{"compound": "Ag2YSbS4", "space_group": "#10", "system": "hole-type charge carriers", "method": "HSE06 with spin–orbit coupling", "thermopower at 300 K for a doping level of 1e+18 cm⁻³ [μV/K]": 369, "thermopower at 300 K for a doping level of 1e+19 cm⁻³ [μV/K]": 186, "thermopower at 300 K for a doping level of 1e+20 cm⁻³ [μV/K]": 104, "thermopower at 300 K for a doping level of 1e+21 cm⁻³ [μV/K]": 44}
{"compound": "Sn2PtFeNb2", "space_group": "#122", "system": "hole-type charge carriers", "method": "r2SCAN with spin–orbit coupling", "remark": "The undoped crystal's own electrons and holes change the coefficient by 10 μV/K or more up to 10¹⁸ per cm³ at 600 K and up to 10¹⁹ at 900 K, and the second set's often at heavier doping and lower temperature too. Those values, of which some even have their sign reversed, hang on the gap, and on giving electrons and holes the same relaxation time. HSE06 gives these bands a gap of 1.08 eV", "thermopower at 300 K for a doping level of 1e+18 cm⁻³ [μV/K]": 662, "thermopower at 300 K for a doping level of 1e+19 cm⁻³ [μV/K]": 464, "thermopower at 300 K for a doping level of 1e+20 cm⁻³ [μV/K]": 269, "thermopower at 300 K for a doping level of 1e+21 cm⁻³ [μV/K]": 97}
{"compound": "InBa2O3Cl", "space_group": "#129", "system": "hole-type charge carriers", "method": "HSE06 with spin–orbit coupling", "thermopower at 300 K for a doping level of 1e+18 cm⁻³ [μV/K]": 546, "thermopower at 300 K for a doping level of 1e+19 cm⁻³ [μV/K]": 348, "thermopower at 300 K for a doping level of 1e+20 cm⁻³ [μV/K]": 152, "thermopower at 300 K for a doping level of 1e+21 cm⁻³ [μV/K]": 23}
{"compound": "Ba2SrCa3Te6", "space_group": "C2/m", "system": "holes", "method": "HSE06 with spin–orbit coupling", "thermopower at 300 K for a doping level of 1e+18 cm⁻³ [μV/K]": 436, "thermopower at 300 K for a doping level of 1e+19 cm⁻³ [μV/K]": 250, "thermopower at 300 K for a doping level of 1e+20 cm⁻³ [μV/K]": 99, "thermopower at 300 K for a doping level of 1e+21 cm⁻³ [μV/K]": 25}
{"compound": "Rh4GaLiO8", "space_group": "#216", "system": "hole-type charge carriers", "method": "HSE06 with spin–orbit coupling", "thermopower at 300 K for a doping level of 1e+18 cm⁻³ [μV/K]": 739, "thermopower at 300 K for a doping level of 1e+19 cm⁻³ [μV/K]": 541, "thermopower at 300 K for a doping level of 1e+20 cm⁻³ [μV/K]": 346, "thermopower at 300 K for a doping level of 1e+21 cm⁻³ [μV/K]": 168}
{"compound": "BaCdSbF", "space_group": "P4/nmm", "system": "electrons", "method": "HSE06 with spin–orbit coupling", "thermopower at 300 K for a doping level of 1e+18 cm⁻³ [μV/K]": -360, "thermopower at 300 K for a doping level of 1e+19 cm⁻³ [μV/K]": -177, "thermopower at 300 K for a doping level of 1e+20 cm⁻³ [μV/K]": -44}
{"compound": "Sm2SCl4", "space_group": "#15", "system": "conduction electrons", "method": "r2SCAN with spin–orbit coupling", "thermopower at 300 K for a doping level of 1e+18 cm⁻³ [μV/K]": -671, "thermopower at 300 K for a doping level of 1e+19 cm⁻³ [μV/K]": -473, "thermopower at 300 K for a doping level of 1e+20 cm⁻³ [μV/K]": -279, "thermopower at 300 K for a doping level of 1e+21 cm⁻³ [μV/K]": -111}
{"compound": "SbSeO3F", "space_group": "#11", "system": "conduction electrons", "method": "r2SCAN with spin–orbit coupling", "thermopower at 300 K for a doping level of 1e+18 cm⁻³ [μV/K]": -660, "thermopower at 300 K for a doping level of 1e+19 cm⁻³ [μV/K]": -462, "thermopower at 300 K for a doping level of 1e+20 cm⁻³ [μV/K]": -268, "thermopower at 300 K for a doping level of 1e+21 cm⁻³ [μV/K]": -100}
{"compound": "MgPdF6", "space_group": "P-31c", "system": "electrons", "method": "HSE06 with spin–orbit coupling", "thermopower at 300 K for a doping level of 1e+18 cm⁻³ [μV/K]": -750, "thermopower at 300 K for a doping level of 1e+19 cm⁻³ [μV/K]": -552, "thermopower at 300 K for a doping level of 1e+20 cm⁻³ [μV/K]": -354, "thermopower at 300 K for a doping level of 1e+21 cm⁻³ [μV/K]": -165}
{"compound": "FeAs4", "space_group": "#12", "system": "hole-type charge carriers", "method": "HSE06 with spin–orbit coupling", "thermopower at 300 K for a doping level of 1e+18 cm⁻³ [μV/K]": 405, "thermopower at 300 K for a doping level of 1e+19 cm⁻³ [μV/K]": 213, "thermopower at 300 K for a doping level of 1e+20 cm⁻³ [μV/K]": 72, "thermopower at 300 K for a doping level of 1e+21 cm⁻³ [μV/K]": 21}
{"compound": "NbLa2KO6", "space_group": "#12", "system": "hole-type charge carriers", "method": "r2SCAN with spin–orbit coupling", "remark": "The holes are so heavy that they may hop rather than move in bands, which the calculation assumes", "thermopower at 300 K for a doping level of 1e+18 cm⁻³ [μV/K]": 770, "thermopower at 300 K for a doping level of 1e+19 cm⁻³ [μV/K]": 572, "thermopower at 300 K for a doping level of 1e+20 cm⁻³ [μV/K]": 374, "thermopower at 300 K for a doping level of 1e+21 cm⁻³ [μV/K]": 179}
{"compound": "Sr5Ge2N6", "space_group": "#15", "system": "conduction electrons", "method": "HSE06 with spin–orbit coupling", "thermopower at 300 K for a doping level of 1e+18 cm⁻³ [μV/K]": -339, "thermopower at 300 K for a doping level of 1e+19 cm⁻³ [μV/K]": -156, "thermopower at 300 K for a doping level of 1e+20 cm⁻³ [μV/K]": -44}
{"compound": "HfCu2SeS2", "space_group": "#12", "system": "conduction electrons", "method": "r2SCAN with spin–orbit coupling", "remark": "The undoped crystal's own electrons and holes change the coefficient by 10 μV/K or more up to 10¹⁸ per cm³ at 900 K, and the second set's often at heavier doping and lower temperature too. Those values hang on the gap, and on giving electrons and holes the same relaxation time. r2SCAN usually makes a gap too narrow. HSE06 gives these bands a gap of 1.48 eV", "thermopower at 300 K for a doping level of 1e+18 cm⁻³ [μV/K]": -504, "thermopower at 300 K for a doping level of 1e+19 cm⁻³ [μV/K]": -309, "thermopower at 300 K for a doping level of 1e+20 cm⁻³ [μV/K]": -140, "thermopower at 300 K for a doping level of 1e+21 cm⁻³ [μV/K]": -21}
{"compound": "Sn2B2O5", "space_group": "#1", "system": "conduction electrons", "method": "r2SCAN with spin–orbit coupling", "thermopower at 300 K for a doping level of 1e+18 cm⁻³ [μV/K]": -541, "thermopower at 300 K for a doping level of 1e+19 cm⁻³ [μV/K]": -344, "thermopower at 300 K for a doping level of 1e+20 cm⁻³ [μV/K]": -162, "thermopower at 300 K for a doping level of 1e+21 cm⁻³ [μV/K]": -51}
{"compound": "Mo2BiAgO8", "space_group": "#82", "system": "hole-type charge carriers", "method": "HSE06 with spin–orbit coupling", "remark": "The holes are so heavy that they may hop rather than move in bands, which the calculation assumes", "thermopower at 300 K for a doping level of 1e+18 cm⁻³ [μV/K]": 768, "thermopower at 300 K for a doping level of 1e+19 cm⁻³ [μV/K]": 570, "thermopower at 300 K for a doping level of 1e+20 cm⁻³ [μV/K]": 372, "thermopower at 300 K for a doping level of 1e+21 cm⁻³ [μV/K]": 173}
{"compound": "Ba2PdAs2O8", "space_group": "#12", "system": "hole-type charge carriers", "method": "r2SCAN with spin–orbit coupling", "remark": "The holes are so heavy that they may hop rather than move in bands, which the calculation assumes", "thermopower at 300 K for a doping level of 1e+18 cm⁻³ [μV/K]": 760, "thermopower at 300 K for a doping level of 1e+19 cm⁻³ [μV/K]": 562, "thermopower at 300 K for a doping level of 1e+20 cm⁻³ [μV/K]": 362, "thermopower at 300 K for a doping level of 1e+21 cm⁻³ [μV/K]": 156}